Cl at the Σ11 (113)[1-10] symmetric tilt grain boundary of fcc Cu (1 solute atom per 0.85 nm²) was studied in RPBE (remark: only its sign in r2SCAN was checked against measurements), where its Rice-Wang ΔW_sep per solute, no solute migration to a better surface site after cleavage (< 0 embrittling) equals -3.12 eV.

Ca-Hf co-doped wurtzite AlN with 4.17% Ca and 4.17% Hf on the cation sites (unstressed single-domain crystal, disorder represented by a single Al44Ca2Hf2N48 quasirandom cell) was studied in r2SCAN+rVV10 (remark: this method missed its lab check), where its piezoelectric charge coefficient (d33) equals 7.3 pm/V, its piezoelectric charge coefficient (d31) equals -2.9 pm/V, its piezoelectric charge coefficient (d15) equals -2.9 pm/V and its thin-film piezoelectric coefficient d33,f along c, substrate-clamped equals 5.26 pm/V.

A surface Ti atom (bonded to 8 Si, and to O of the adsorbate; 0.1 Å above the adsorbate-free surface's top heavy atom; one of 2 alike) beside reacted MoO2Cl2 (split into ClMoO2 (on Si and Ti) and Cl (on Ti)) on clean C54 TiSi2(001) surface (surface concentration Γ = 0.64 nm⁻²) was studied in r2SCAN ΔSCF on r2SCAN+rVV10 geometries (remark: its lab check passed, but had no case like this; the thin slab distorts; the surface is metastable, as it has a lower form; other products may be lower), where its binding energy offset of the titanium 2p3/2 photoemission peak from the substrate's own peak equals 0.86 eV, its Ti 2p3/2 CLS in the initial-state approximation, relative to the substrate peak equals 1.04 eV and its Ti 2p3/2 final-state shift vs. the substrate line equals -0.18 eV.

Within DD-PBE0 on HSE06 geometries, Mn on a lattice site in elemental silicon (Si) (net charge -1, S = 2 spin state, roughly Cs-symmetric) (remark: may be spin-contaminated) is found to have a total spin population on the Mn atoms of 4.01 electrons and a total spin population on the Si atoms of -0.01 electrons.

SiGe:Bi (F-43m, N_Bi = 8.7×10²⁰ cm⁻³, 3.7% of Ge sites) (ordered alloy supercell, periodic charge-neutral doping, pristine r2SCAN lattice constants, SOC not included) was studied in LAK on r2SCAN geometries (remark: not checked against measurements), where its penetration of the Fermi level into the rigid conduction band of the undoped host filled with as many electrons equals 0.252 eV and its rigid-band density of states at the Fermi level of the undoped host at the same electron concentration equals 5.5e+21 per eV per cm³.

N on the Al site in aluminium nitride (AlN) (charge +1, spin 1/2, about Cs symmetry, nucleus: Al with 4 N at 1.86 to 2.09 Å, 3.09 Å from the atom with the most spin, mean of 2 alike) was studied in DD-PBE0 on HSE06 geometries (remark: the isotropic part lacks core polarization), where its isotropic component of the aluminum-27 hyperfine interaction equals 3.24 MHz and its axial hyperfine coupling constant b of ²⁷Al with A∥ = a + 2b equals 0.99 MHz.

A vacant Ga lattice site in gallium(III) phosphide (GaP) (-3 charge state, excluding phonon scattering by free carriers) was studied in HSE06 (partly with r2SCAN force constants) + T-matrix and Boltzmann transport (remark: the same calculation in r2SCAN missed its lab check on dopants that give free carriers; the defect's scattering is probably a little low; the change in the bonds probably reaches beyond the atoms calculated; from a small supercell, whose images affect the defect strongly; a lower structure may have been missed; this charge state may not be the stable one), where its defect density required to reduce the lattice thermal conductivity by 10% at 300 K equals 2e+18 cm⁻³ and its defect density required to reduce the lattice thermal conductivity by 50% at 300 K equals 2.6e+19 cm⁻³.

Within PBEsol on rescaled r2SCAN geometries, a freestanding nanowire (growth direction [100], diameter 0.8 nm) of moly disilicide (MoSi2) (I4/mmm, #139) (12 atoms/cell, cell formula Mo4Si8) (remark: this method missed its lab check on elements' work functions) is found to have a workfunction ϕ of 4.61 eV.

the gas-phase dissociative electron attachment e⁻ + SnPhCl3 → SnCl3 + Ph⁻ was studied in B2GP-PLYP-D3(BJ)//ωB97X-D3(BJ) (remark: not checked against measurements), where its 0 K thermochemical limit for the reaction equals 2.31 eV.

A Ga atom (neighbours O at 1.85, 1.85 and 1.86 Å; H at 1.63 Å; nearest metal Zn at 3.17 Å; 1.63 Å from the defect) at an O vacancy holding one H (charge +1; as H on metal; the missing O was bonded to 2 Ga and 1 Zn; nearest metals Ga at 1.8 Å, Zn at 2.0 Å, Ga at 2.8 Å, Zn at 3.2 Å and In at 3.3 Å) in InGaZnO4 with an amorphous structure was studied in HSE06 ΔSCF on r2SCAN geometries (remark: not checked against measurements; a learned potential made the glass; without the cell's charged background, about 0.2 eV higher per unit of positive charge), where its XPS chemical shift ΔEb of the Ga 2p level relative to its mean in the defect-free film equals 0.43 eV.

A Zn atom (bonded to 4 O; 2.74 Å from the defect) at interstitial H (charge -1; as H on metal; nearest metals Zn at 1.7 Å, Zn at 1.9 Å, In at 2.2 Å, Zn at 2.7 Å and Ga at 3.5 Å) in amorphous 1:1:2 indium-gallium-zinc oxide was studied in r²SCAN (remark: such values missed their lab check; a learned potential made the glass; usually not the lowest form at this charge), where its ⁶⁷Zn quadrupole coupling C_Q (eQV_zz/h) equals 24.7 MHz and its electric-field-gradient (EFG) asymmetry η equals 0.42.

Within r2SCAN+rVV10//rev-vdW-DF2, the elementary step Al(CH3)2Br* + * → Al(CH3)2* + Br* on Al3Ti(110) with Al termination (remark: the same calculation in rev-vdW-DF2 missed its lab check; only an estimate, as no saddle converged; the top lies below the separated reactants or products) is found to have a transition-state energy relative to the gas-phase reactant of -1.36 eV.

gaseous [(LiH)2]⁻ (doublet, rearranged, anion of: lithium hydride dimer) was studied in ωB97X-D3(BJ) (remark: the ion is at best metastable), where its minimum stockholder (Hirshfeld) spin population at an individual H atom equals 0.00 and its most positive spin population of an individual hydrogen atom from Hirshfeld analysis equals 0.02.

Within rev-vdW-DF2, NH2 adsorbed on the Mo(321) surface precovered with 7.2 × 10^14 F atoms/cm² (surface cell area 1.11 nm²) is found to have a smallest bond length between N of the adsorbate and Mo of the surface of 2.18 Å and a d_N–H of the adsorbed species of 1.03 Å.

BuOH adsorbed on hydroxylated α-Al2O3(0001), with 15.3 bridging OH per nm² (coverage 0.73 per nm², intact) was studied in r2SCAN+rVV10, where its distortion energy of the surface on adsorption equals 0.07 eV, its deformation energy of the adsorbate equals 0.04 eV, its interaction energy of the strained adsorbate and surface in the distortion/interaction analysis equals -1.07 eV and its nonlocal dispersion contribution to the adsorption energy equals -0.32 eV.

atomic N adsorbed on bare InP(110) (coverage 0.68 per nm²) was studied in ωB97M-V//r2SCAN+rVV10 (remark: the same calculation in r2SCAN+rVV10 missed its lab check; a bond of the surface opens), where its binding energy to the surface (negative if bound) equals -3.09 eV and its ΔE_ads relative to ½ N2(g) equals 1.92 eV.